Calculated properties

HSE06 run on HfZrO4 (P2_1), Ar interstitial, chemically ordered alloy (remark: the guest may have taken a host atom's site; this charge state isn't settled) finished: distance from the Ar atom to its nearest neighbour, Hf (charge +2) = 2.44 Å